compound & symmetry & case & functional & result & observed \\
\hline
Zr2Ge & I4/mcm & - & DFT (r2SCAN) & min. optical phonon freq. at Γ (imag. as negative) 130.8 cm^-1 & - \\
SrCaCdGa & F$\bar{4}$3m & - & SevenNet-0 (machine-learned potential) & G$_{Hill}$ 10.39 GPa; Young's modulus (Voigt–Reuss–Hill average) 27.96 GPa; elastic tensor component C$_{11}$ 43.43 GPa; elastic tensor component C$_{12}$ 23.56 GPa; elastic tensor component C$_{44}$ 10.70 GPa; Voigt-Reuss-Hill Poisson ratio ν$_{VRH}$ 0.346 & - \\
rock-salt ZrN & Fm-3m & -0.8% biaxial strain in the (111) plane & hybrid DFT (HSE06) & computed bandgap energy 0.00 eV & unstrained ZrN (NaCl type, Fm-3m): band gap = 0 eV (a metal, no gap) \\
NaGeP & P6$_{3}$mc & - & DFT (PBEsol) & Debye temperature from elastic wave velocities 347.4 K & - \\
Al$_{6}$As$_{5}$Sb & P$\bar{4}$m2 & at 1 GPa & hybrid DFT (HSE06) & computed bandgap energy 1.71 eV & - \\
In$_{2}$Al$_{4}$AsSb$_{5}$ & P3m1 & - & Hartree-Fock & computed direct band gap 5.406 eV & - \\
LiTaO$_{2}$ & P6$_{3}$/mmc & - & DFT (PBEsol) & V/N 9.4 A^3/atom & - \\
Cs$_{2}$Li$_{3}$I$_{5}$ & C2/m & at 2 GPa & DFT (r2SCAN) & computed bandgap energy 4.48 eV & - \\